CH₃CH₂OH(ad) → CH₃CHOH(ad) + H(ad) on Mo(110) with toluene precoverage 1.1 nm⁻², 1.75 nm² of surface per periodic cell by harmonic transition-state theory on r²SCAN+rVV10//rev-vdW-DF2 (remark: the same calculation in rev-vdW-DF2 missed its lab check on clean surfaces' barriers; any barrier to entering the layer is left out) -> log10 of the reaction probability per collision from the gas (300 °C, if the layer doesn't block it) -1.1
low-cristobalite SiO₂(101) with 4.9 NH₂ per square nanometre, etch step (*O)2Si(OH)2 + H2O(g) + H2O(g) → (*O)Si(OH)3 + *OH + H2O(g) (H2O breaking the Si-O back bond, with a second H2O as the proton's relay; once the site has reacted with 1 H2O), computational cell spanning 1.63 nm² in the surface plane by HSE06-D3(BJ)//r²SCAN+rVV10 with a ωB97M-V cluster correction (remark: r2SCAN+rVV10 missed its lab check on barriers; a better way to the gas may need less; a higher saddle may lie on the way; a lower path may exist; the surface is metastable, as it has a lower form) -> overall barrier (largest rise from any state to a later one, desorption included) 1.17 eV
ruthenium monosilicide [Pm3̄m, no. 221], under (001)[100] shear, all other stress components relaxed by r2SCAN (remark: past the first instability in r2SCAN) -> strain normal to the plane (at 14% shear strain) 0.6 %, strain normal to the plane (at 17.5% shear strain) 1.0 %, strain normal to the plane (at 21% shear strain) 1.6 %, strain normal to the plane (at 24.5% shear strain) 2.3 %, strain normal to the plane (at 28% shear strain) 3.6 %, strain normal to the plane (at 31.5% shear strain) 5.7 %
6-cation-layer unsupported (101) slab of anatase TiO₂ (space group I41/amd), 2×1 cell, bare, 2 Gd_Ti + 1 V_O per 39 Å² cell, dopants in the second cation layer by one-shot HSE06 on r²SCAN+rVV10 orbitals and geometries (remark: the same calculation in r2SCAN+rVV10 missed its lab check) -> segregation energy from the film's middle (negative if favorable) -0.210 eV per Gd
c-boron nitride, N self-interstitial, M_tot = 2 μ_B at q = +1, M_tot = 1 μ_B at q = 0 by HSE06 (remark: such energies were too low in their lab check) -> vertical emission energy if radiative (electron capture at charge +1) 3.32 eV, vertical photoionization energy (electron release from charge 0) 4.68 eV, vertical emission energy if radiative (hole capture at charge 0) 1.11 eV, vertical photoionization energy (hole release from charge +1) 2.47 eV
the transition state in the aqueous cleavage of the Ga-O bond of [Ga(OH)3-OSi(OH)3]⁻ (a cluster model of a silicate of Ga) by OH⁻, 3 further explicit waters, etchant at 1 mol/L, hydrolysis; at this point: Ga-O breaks by B3LYP-D4/C-PCM (remark: continuum solvation is poor at so high a charge) -> magnitude of the imaginary frequency 85 cm-1
hydroxylated (111)-oriented slab of bixbyite In₂O₃ with 3.4 bridged OH groups per nm², C atom (in C5H7O2; bonded to O and 2 C; one of 2 alike) of reacted acetylacetone (enol) (split into C5H7O2 (on In) and H (on O)), 0.56 nm⁻² coverage by r²SCAN on r²SCAN+rVV10 geometries (remark: other products may be lower) -> Bader charge of C (ground state) 0.80 e
interstitial H in amorphous In-Al-Zn oxide (In:Al:Zn = 3:1:2), 154-atom sample no. 4 by r2SCAN (remark: a learned potential made the glass; not checked against measurements; the RPA puts such levels lower in energy) -> transition level below conduction band (+1/-1, between each charge's most stable site, counting only the hydride at -1) -1.12 eV, transition level below conduction band (+1/-1, between each charge's most stable site) -0.84 eV
Hf₀.₅Zr₀.₅O₂ on Si(001) with an interfacial SiO₂ layer, Si atom (bonded to 4 O at 1.60 to 1.70 Å; 2.3 Å from the defect's centre; 2.4 Å into the amorphous SiO2 from the Si/SiO2 interface at the channel's lower face) at interstitial H (charge +1; 2.8 Å into the amorphous SiO2 from the SiO2/Hf0.5Zr0.5O2 interface nearest the channel's lower face) in a stack by HSE06 ΔSCF (remark: atoms' shifts narrowly missed their lab check; one small model of the interface; the frozen core made Si's shifts 12% too large in test molecules; includes this model's interface dipole) -> core-level Si 2p binding-energy shift (relative to the mean line inside the Si without the defect) 3.79 eV
gaseous N,N'-dimethylacetamidine (HMe-amd), C atom (bonded to 2 N and C), isolated molecule by CCSD(T) with a fixed core hole on r²SCAN+rVV10 geometries -> core-level C 1s binding-energy shift (relative to C bonded to 4 H in gaseous CH4) 1.36 eV
adsorbed Cp layer on the Al-terminated Ni₂Al₃(101̄1) surface, 1.93 nm² of surface per periodic cell by rev-vdW-DF2 -> work function (0.5 per nm²) 3.84 eV, mean Bader charge per adsorbate (0.5 per nm²) -1.92 e, work function (1.0 per nm²) 3.82 eV, mean Bader charge per adsorbate (1.0 per nm²) -1.93 e, work function (1.6 per nm²) 3.86 eV, mean Bader charge per adsorbate (1.6 per nm²) -1.89 e
Ni-site Zn at the [11̄0] symmetric tilt Σ3 (111) grain boundary in CsCl-type NiAl, one solute per 0.57 nm² of boundary area by r2SCAN (remark: not checked against measurements) -> segregation energy from a substitutional site in bulk NiAl (negative if bound) (most stable site) -0.52 eV